Calculated properties

HSE06 on r2SCAN geometries gives borosilicate glass with 4 B per 15 Si and one extra La atom (lowest-energy site per supercell, averaged over supercells) (remark: not checked against measurements; the glass is a bond-switching model) a charge-state transition level (3+/+) referenced to the VBM of 3.07 eV and a charge-state transition level (+/0) referenced to the VBM of 5.70 eV.

DFT-HSE06 gives the fluorine-calcium pair (F$_\text{O}$–Ca$_\text{La}$) in rhombohedral AlLaO$_3$ (global-minimum configuration found for each charge state) (remark: not checked against measurements) a charge-state transition level (+/0) referenced to the VBM of 0.14 eV.

DFT-HSE06 predicts that the scandium-lithium pair (Sc$_\text{Ga}$–Li$_\text{Ga}$) in wurtzite GaN (net magnetization 2 μB (q = 0), 1 μB (q = -1)) (remark: the spin is unsure) has a charge-state transition level (0/−) referenced to the VBM of 0.62 eV and a charge-state transition level (0/−) under the CBM of 2.60 eV.

DFT-HSE06 gives palladium in an interstitial position (Pd$_\text{i}$) in Al$_7$GaN$_8$ (space group No. 8) (ordered alloy) (remark: a lower state may be missing; not converged with the cell's size; less sure for a partly filled d or f shell; a charge may not be stable; the host's gap may be too narrow; this method missed its lab check) a charge-state transition level (0/−) referenced to the VBM of 4.76 eV and a charge-state transition level (0/−) under the CBM of 0.47 eV.

r2SCAN with HSE06 band edges gives Ni on In's site in InAl3P4 (space group P-43m) (an ordered alloy) (remark: less sure for a partly filled d or f shell; the host's gap may be too narrow; this method missed its lab check) a charge-state transition level (0/−) referenced to the VBM of 1.01 eV and a charge-state transition level (0/−) under the CBM of 1.40 eV.

DD-r2SCAN predicts that the platinum-bismuth pair (Pt$_\text{Si}$–Bi$_\text{Si}$) in diamond cubic Si (space group No. 227) (net magnetization 0 μB (q = +1), 1 μB (q = 0)) (remark: the spin is unsure) has a charge-state transition level (+/0) referenced to the VBM of 0.49 eV and a charge-state transition level (+/0) under the CBM of 0.66 eV.

G0W0@r2SCAN + r2SCAN relaxation energies gives a manganese-for-boron substitution (Mn$_\text{B}$) in zinc-blende BN (remark: less sure for a partly filled d or f shell; the host's gap may be too narrow; a doubtful quasiparticle; not converged with the cell's size; not checked against measurements) a charge-state transition level (+/0) referenced to the VBM of 2.59 eV.

DFT-r2SCAN gives the magnesium-hafnium pair (Mg$_\text{Al}$–Hf$_\text{Al}$) in wurtzite AlN (space group No. 186) (global-minimum configuration found for each charge state) (remark: not checked against measurements) a charge-state transition level (0/−) referenced to the VBM of 4.74 eV, a dε(0/-1)/dP, referenced to the VBM of 12 meV/GPa and a pressure dependence of the (0/-1) level depth below E$_C$, d(E$_C$ − E$_T$)/dP of 30 meV/GPa.

r2SCAN+rVV10 with HSE06 band edges gives chromium in an interstitial position (Cr$_\text{i}$) in gamma-InSe (space group No. 160) (remark: a lower state may be missing; less sure for a partly filled d or f shell; a charge may not be stable) a charge-state transition level (2+/+) referenced to the VBM of 0.23 eV and a charge-state transition level (2+/+) under the CBM of 0.93 eV.

DFT-HSE06 predicts that Ir on Al's site in InAl3As4 (space group P-43m) (an ordered alloy) (remark: spin-orbit coupling matters here, and is left out; less sure for a partly filled d or f shell; a charge may not be stable) has a charge-state transition level (2+/+) referenced to the VBM of 0.12 eV and a charge-state transition level (2+/+) under the CBM of 2.03 eV.

HSEsol predicts that the aluminum-aluminum pair (Al$_\text{Sn}$–Al$_\text{Sn}$) in tetragonal rutile SnO$_2$ (global-minimum configuration found for each charge state) (remark: the pair may not be bound; not checked against measurements) has a charge-state transition level (−/2−) referenced to the VBM of 1.46 eV, a dε(-1/-2)/dP, referenced to the VBM of 1 meV/GPa and a pressure dependence of the (-1/-2) level depth below E$_C$, d(E$_C$ − E$_T$)/dP of 52 meV/GPa.

DFT-r2SCAN gives Ti on Mg's site next to a vacancy of O in MgO (space group Fm-3m) (in its lowest form at each charge) (remark: not checked against measurements) a charge-state transition level (+/0) referenced to the VBM of 3.84 eV, a dε(+1/0)/dP, referenced to the VBM of 5 meV/GPa and a pressure dependence of the (+1/0) level depth below E$_C$, d(E$_C$ − E$_T$)/dP of 56 meV/GPa.

HISS gives Se on As's site next to a vacancy of As in zinc-blende GaAs (space group F-43m) (net spin 0 μB at charge 0 and 1 μB at charge -1) (remark: one charge is never the lowest (negative U); the same atoms are lower as another defect; it has rearranged away from the named sites; this method missed its lab check) a charge-state transition level (0/−) referenced to the VBM of 0.90 eV and a charge-state transition level (0/−) under the CBM of 0.81 eV.

rev-vdW-DF2 predicts that Si on Mo's site beside a vacancy of S in free-standing monolayer 2H-MoS2 (remark: such values missed their lab check) has a charge-state transition level (−/2−) referenced to the VBM of 2.20 eV, a charge-state transition level (−/2−) under the CBM of -0.47 eV and an ε(-1/-2) − E$_{vac}$ of -3.96 eV.

DFT-HSE06 gives a sulfur-for-oxygen substitution (S$_\text{O}$) in ZrHfO$_4$ (space group No. 4) (ordered alloy, Wyckoff position 2a, neighbors: 2 Zr + 1 Hf + 1 O, mean distance 2.21 Å) (remark: an unsure finite-size correction; a charge may not be stable; the host's gap may be too narrow) a charge-state transition level (6+/2+) referenced to the VBM of 1.56 eV and a charge-state transition level (6+/2+) under the CBM of 4.18 eV.

DD-r2SCAN predicts that Mg on Zr's site next to Mg on Zr's site in monoclinic ZrO2 (space group P21/c) (in its lowest form at each charge) (remark: the pair may not be bound; its two charges lie on unlike sites or axes; not checked against measurements) has a charge-state transition level (2−/4−) referenced to the VBM of 2.30 eV, a dε(-2/-4)/dP, referenced to the VBM of 18 meV/GPa and a pressure dependence of the (-2/-4) level depth below E$_C$, d(E$_C$ − E$_T$)/dP of -16 meV/GPa.